First-principles data

DFT-HSE06 gives Al on W's site in a stack of monoclinic HfO2(010) between W(110) electrodes with 5.6 more O per nm² (interface 1, first electrode layer from the oxide, 1 oxygen and 10 tungsten neighbours, N = 9.4×10¹³ cm⁻²) (remark: one site in one model; only its sign was checked against measurements) an electron barrier shift (positive for an increase in effective work function) of -0.02 eV.
LAK predicts that Ti-substituted Si site in an a-SiO2 stack with TiN(001) electrodes on both sides and 1.7 more O per square nanometre (distance to the outermost electrode plane 2.1 Å, interface 1, neighbours: 1 N, 3 O, sheet density 8.6×10¹³ cm⁻²) (remark: one site in one model; only its sign was checked against measurements) has an electron barrier shift (positive for an increase in effective work function) of 0.25 eV.
DFT-r2SCAN predicts that an N vacancy in a stack of monoclinic HfO2(010) between TiN(001) electrodes (in the electrode's outer plane at interface 1, at a site bonded to 5 Ti, 9.4×10¹³ per cm²) (remark: one site in one model; only its sign was checked against measurements) has an electron barrier shift (positive for an increase in effective work function) of -0.07 eV.
DFT-PBEsol predicts that the O site occupied by F in a stack of amorphous Ta2O5 between two TiN(001) contacts (distance to the outermost electrode plane 2.0 Å, interface 1, neighbours: 2 Ta, 1 Ti, sheet density 8.6×10¹³ cm⁻²) (remark: one site in one model; includes another atom's leaving its site; includes a wider rearrangement of the stack; another form of the defect shifts it differently; the oxide holds a little charge at the Fermi level; only its sign was checked against measurements) has an electron barrier shift (positive for an increase in effective work function) of 0.13 eV.
DFT-r2SCAN gives W on Al's site in a stack of amorphous Al2O3 between W(110) electrodes with 6.2 more O per nm² (2.4 Å from the electrode's outer plane at interface 1, at a site bonded to 4 O, 8.8×10¹³ per cm²) (remark: one site in one model; includes another atom's leaving its site; another form of the defect shifts it differently; only its sign was checked against measurements) an electron barrier shift (positive for an increase in effective work function) of 0.82 eV.
DFT-r2SCAN predicts that interstitial H in a stack of amorphous Al2O3 between Pt(111) electrodes (1.1 Å from the electrode's outer plane at interface 1, 9.9×10¹³ per cm²) (remark: one site in one model; only its sign was checked against measurements) has an electron barrier shift (positive for an increase in effective work function) of -0.01 eV.
DFT-PBEsol gives N on O's site in a stack of orthorhombic Hf0.5Zr0.5O2 between W(001) electrodes with 6.0 more O per nm² (interface 1, first electrode layer from the oxide, 1 tungsten and 2 zirconium neighbours, N = 7.5×10¹³ cm⁻²) (remark: one site in one model; the defect moves or rebonds away from this site; includes another atom's leaving its site; includes a wider rearrangement of the stack; only its sign was checked against measurements) an electron barrier shift (positive for an increase in effective work function) of -0.09 eV.
LAK predicts that V_N in the a-Al2O3/TaN(001) stack (two TaN(001) electrodes, O excess of 4.8 nm⁻²) (site in the electrode's interface layer (interface 1), CN(Ta) = 5, 8.0×10¹³ cm⁻²) (remark: one site in one model; includes a wider rearrangement of the stack; only its sign was checked against measurements) has an electron barrier shift (positive for an increase in effective work function) of 0.17 eV.
DFT-PBEsol predicts that interstitial N in a stack of amorphous SiO2 between Mo(110) electrodes with 1.8 more O per nm² (in the electrode's outer plane at interface 1, 8.9×10¹³ per cm²) (remark: one site in one model; includes a wider rearrangement of the stack; only its sign was checked against measurements) has an electron barrier shift (positive for an increase in effective work function) of -0.12 eV.
LAK predicts that N on O's site in a stack of monoclinic ZrO2(010) between TiN(001) electrodes with 5.5 more O per nm² (0.7 Å from the electrode's outer plane at interface 1, at a site bonded to 1 Ti + 2 Zr, 9.2×10¹³ per cm²) (remark: one site in one model; the defect moves or rebonds away from this site; includes another atom's leaving its site; includes a wider rearrangement of the stack; only its sign was checked against measurements) has an electron barrier shift (positive for an increase in effective work function) of 0.02 eV.
LAK predicts that an extra N atom at an interstitial site in a stack of amorphous Al2O3 between TiN(001) electrodes (1.7 Å from the outermost electrode layer at interface 1, areal density 8.6×10¹³ cm⁻²) (remark: one site in one model; includes a wider rearrangement of the stack; another form of the defect shifts it differently; only its sign was checked against measurements) has an electron barrier shift (positive for an increase in effective work function) of 0.51 eV.
LAK predicts that an O vacancy in a stack of orthorhombic Hf0.5Zr0.5O2 between TiN(111) electrodes (orthorhombic Hf0.5Zr0.5O2 side of interface 1, 4.4 Å from the outer electrode plane, site with 2 Hf and 1 Zr nearest neighbors, sheet density 6.3×10¹³ cm⁻²) (remark: one site in one model; another form of the defect shifts it differently; the oxide holds a little charge at the Fermi level; only its sign was checked against measurements) has an electron barrier shift (positive for an increase in effective work function) of 0.04 eV.
LAK gives C_i in a supercell of m-HfO2(001) between Ti3AlC(001) electrode slabs (at interface 1, within the outer electrode plane, coverage 7.5×10¹³ cm⁻²) (remark: one site in one model; only its sign was checked against measurements) an electron barrier shift (positive for an increase in effective work function) of 0.03 eV.
DFT-PBEsol predicts that N_i in a supercell of m-HfO2(001) between TaC(001) electrode slabs (2.0 Å from the outermost electrode layer at interface 1, areal density 7.5×10¹³ cm⁻²) (remark: one site in one model; the defect moves or rebonds away from this site; another form of the defect shifts it differently; only its sign was checked against measurements) has an electron barrier shift (positive for an increase in effective work function) of 0.36 eV.
DFT-HSE06 gives N substituting for O in a stack of monoclinic HfO2(010) sandwiched between Mo(110) electrodes with 5.6 extra O atoms/nm² (distance to the outermost electrode plane 1.7 Å, interface 1, neighbours: 2 Hf, 1 Mo, sheet density 9.4×10¹³ cm⁻²) (remark: one site in one model; only its sign was checked against measurements) an electron barrier shift (positive for an increase in effective work function) of 0.05 eV.
DFT-r2SCAN gives Nb-for-Hf substitution in the amorphous HfO2 layer of an Ru(0001)-electrode stack (distance to the outermost electrode plane 2.5 Å, interface 1, neighbours: 5 O, 3 Ru, sheet density 10.5×10¹³ cm⁻²) (remark: one site in one model; only its sign was checked against measurements) an electron barrier shift (positive for an increase in effective work function) of 0.13 eV.